First-principles data

| crystal | system | method | remark | result |
|---|---|---|---|---|
| a-In-Ga-O (cation ratio In:Ga = 3:1) | O atom (bonded to 4 In; 3.89 Å from the defect) at interstitial H (charge -1; as a hydroxyl; nearest metals Ga at 2.3 Å, In at 2.7 Å, In at 2.8 Å, In at 2.9 Å and In at 3.1 Å) | r²SCAN | not checked against measurements; a learned potential made the glass; metals trap two of the electrons, and in HSE06 such forms are almost never as stable as charge +1; includes a lasting rearrangement of the glass; without the cell's charged background, about 0.2 eV higher per unit of positive charge; with the core hole its sign may differ | initial-state O 1s binding energy relative to the average for oxygen in the defect-free film 0.44 eV; initial-state contribution to the O 1s binding energy shift, referenced to the same atom with no defect present -0.03 eV |
| amorphous Ga-Zn oxide (Ga:Zn = 1:1) | O atom (bonded to 1 Ga and 3 Zn; 2.76 Å from the defect) at interstitial H (charge -1; as H on metal; nearest metals Zn at 1.7 Å, Zn at 1.7 Å, Zn at 2.8 Å, Zn at 3.1 Å and Ga at 3.2 Å) | r²SCAN | not checked against measurements; a learned potential made the glass; usually not the lowest form at this charge; without the cell's charged background, about 0.2 eV higher per unit of positive charge; with the core hole its sign may differ | initial-state O 1s binding energy relative to the average for oxygen in the defect-free film 0.26 eV; initial-state contribution to the O 1s binding energy shift, referenced to the same atom with no defect present -0.46 eV |
| a-Ga-Zn-O (cation ratio Ga:Zn = 1:5) | O atom (bonded to 1 Ga and 2 Zn; 3.01 Å from the defect) at interstitial H (charge -1; as H on metal; nearest metals Zn at 1.7 Å, Ga at 1.8 Å, Zn at 2.2 Å, Zn at 3.0 Å and Zn at 3.1 Å) | r²SCAN | not checked against measurements; a learned potential made the glass; usually not the lowest form at this charge; without the cell's charged background, about 0.2 eV higher per unit of positive charge; with the core hole its sign may differ | initial-state O 1s binding energy relative to the average for oxygen in the defect-free film -0.43 eV; initial-state contribution to the O 1s binding energy shift, referenced to the same atom with no defect present 0.13 eV |
| amorphous In-Ga-Zn oxide (In:Ga:Zn = 2:1:3) | O atom (bonded to 2 Ga and 1 Zn; 3.76 Å from the defect) at an O vacancy (charge 0; the missing O was bonded to 2 In and 2 Zn; nearest metals In at 1.6 Å, Zn at 1.8 Å, In at 2.3 Å, Zn at 2.5 Å and Zn at 3.4 Å) | r²SCAN | not checked against measurements; a learned potential made the glass; with the core hole its sign may differ | initial-state O 1s binding energy relative to the average for oxygen in the defect-free film -0.38 eV; initial-state contribution to the O 1s binding energy shift, referenced to the same atom with no defect present -0.13 eV |
| amorphous indium gallium zinc oxide with an atomic ratio of In:Ga:Zn = 1:1:2 | O atom (bonded to 1 In, 1 Ga and 2 Zn; 3.57 Å from the defect) at an O vacancy (charge +2; the missing O was bonded to 2 In and 2 Zn; nearest metals Zn at 2.3 Å, In at 2.3 Å, In at 2.3 Å, Zn at 2.8 Å and Zn at 3.2 Å) | r²SCAN | not checked against measurements; a learned potential made the glass; without the cell's charged background, about 0.2 eV higher per unit of positive charge; with the core hole its sign may differ | initial-state O 1s binding energy relative to the average for oxygen in the defect-free film 0.36 eV; initial-state contribution to the O 1s binding energy shift, referenced to the same atom with no defect present 0.29 eV |
| amorphous indium gallium zinc oxide with an atomic ratio of In:Ga:Zn = 2:3:1 | O atom (bonded to 3 Ga; 2.80 Å from the defect) at an O vacancy with one H 2.9 Å away (charge -1; as H on metal; the missing O was bonded to 1 In and 2 Ga; the metals nearest to the vacant site are Ga at 1.4 Å, Ga at 1.6 Å, In at 2.2 Å, Ga at 2.8 Å and Ga at 3.5 Å) | r²SCAN | not checked against measurements; a learned potential made the glass; metals trap two of the electrons, and in HSE06 such forms are almost never as stable as charge +1; without the cell's charged background, about 0.2 eV higher per unit of positive charge; with the core hole its sign may differ | initial-state O 1s binding energy relative to the average for oxygen in the defect-free film 0.24 eV; initial-state contribution to the O 1s binding energy shift, referenced to the same atom with no defect present -0.05 eV |
| a-Ga-Zn-O (cation ratio Ga:Zn = 2:1) | O atom (bonded to 3 Ga; 3.21 Å from the defect) at interstitial H (charge +1; as a hydroxyl; nearest metals Zn at 2.4 Å, Ga at 2.5 Å, Ga at 2.8 Å, Ga at 2.8 Å and Ga at 2.9 Å) | r²SCAN | not checked against measurements; a learned potential made the glass; includes a lasting rearrangement of the glass; without the cell's charged background, about 0.2 eV higher per unit of positive charge; with the core hole its sign may differ | initial-state O 1s binding energy relative to the average for oxygen in the defect-free film 0.59 eV; initial-state contribution to the O 1s binding energy shift, referenced to the same atom with no defect present 0.17 eV |
| amorphous indium gallium zinc oxide with an atomic ratio of In:Ga:Zn = 4:2:3 | O atom (bonded to 2 Ga and 1 Zn; 3.30 Å from the defect) at an O vacancy holding one H (charge -1; as H on metal; the missing O was bonded to 1 In, 1 Ga and 1 Zn; nearest metals Ga at 1.8 Å, Zn at 2.5 Å, In at 2.6 Å, Zn at 3.0 Å and In at 3.5 Å) | r²SCAN | not checked against measurements; a learned potential made the glass; it may ionize in a larger cell; metals trap two of the electrons, and in HSE06 such forms are almost never as stable as charge +1; without the cell's charged background, about 0.2 eV higher per unit of positive charge; with the core hole its sign may differ | initial-state O 1s binding energy relative to the average for oxygen in the defect-free film -0.03 eV; initial-state contribution to the O 1s binding energy shift, referenced to the same atom with no defect present -0.08 eV |
| a-In-Zn-O (cation ratio In:Zn = 5:1) | O atom (bonded to 3 In; 3.06 Å from the defect) at interstitial H (charge +1; as a hydroxyl; nearest metals Zn at 2.4 Å, In at 2.6 Å, In at 2.7 Å, In at 2.8 Å and Zn at 2.8 Å) | r²SCAN | not checked against measurements; a learned potential made the glass; without the cell's charged background, about 0.2 eV higher per unit of positive charge; with the core hole its sign may differ | initial-state O 1s binding energy relative to the average for oxygen in the defect-free film -0.45 eV; initial-state contribution to the O 1s binding energy shift, referenced to the same atom with no defect present 0.05 eV |
| a-In-Zn-O (cation ratio In:Zn = 1:3) | O atom (bonded to 1 In and 3 Zn; 3.14 Å from the defect) at interstitial H (charge -1; as a hydroxyl; nearest metals Zn at 2.5 Å, Zn at 2.6 Å, Zn at 2.7 Å, Zn at 2.7 Å and Zn at 2.8 Å) | r²SCAN | not checked against measurements; a learned potential made the glass; it may ionize in a larger cell; metals trap two of the electrons, and in HSE06 such forms are almost never as stable as charge +1; includes a lasting rearrangement of the glass; without the cell's charged background, about 0.2 eV higher per unit of positive charge; with the core hole its sign may differ | initial-state O 1s binding energy relative to the average for oxygen in the defect-free film -0.42 eV; initial-state contribution to the O 1s binding energy shift, referenced to the same atom with no defect present -0.03 eV |
| amorphous In-Ga-Zn oxide (In:Ga:Zn = 3:2:1) | O atom (neighbours Ga at 1.80 Å (which has 4 O), Zn at 1.91 Å (5 O), Zn at 1.92 Å (4 O)), defect-free, quenched sample 5 | r²SCAN | not checked against measurements; a learned potential made the glass | initial-state O 1s binding energy relative to the average for oxygen in the defect-free film -0.20 eV |
| a-In-Ga-O (cation ratio In:Ga = 1:1) | O atom (bonded to 2 In and 1 Ga; 3.08 Å from the defect) at an O vacancy holding one H (charge -1; as H on metal; the missing O was bonded to 1 In and 2 Ga; nearest metals Ga at 1.6 Å, Ga at 1.6 Å, In at 2.3 Å, In at 3.4 Å and Ga at 3.6 Å) | r²SCAN | not checked against measurements; a learned potential made the glass; metals trap two of the electrons, and in HSE06 such forms are almost never as stable as charge +1; without the cell's charged background, about 0.2 eV higher per unit of positive charge; with the core hole its sign may differ | initial-state O 1s binding energy relative to the average for oxygen in the defect-free film -0.20 eV; initial-state contribution to the O 1s binding energy shift, referenced to the same atom with no defect present -0.25 eV |